ordered Cd$_{0.6}$Zn$_{0.4}$Te (Cm) by PBEsol -> conduction-band effective mass 0.06 m_0
CaSb$_2$F$_{12}$ (C2), isolated sheet, N = 2 layers by r2SCAN+D3(BJ) -> conduction-band effective mass 0.92 m_0
Ga$_2$Al$_2$InP$_3$As$_2$ (Cm) by r2SCAN (remark: doubtful) -> conduction-band effective mass 0.38 m_0
TaPtAl (F-43m) by rMS-RPBEl -> conduction-band effective mass 0.14 m_0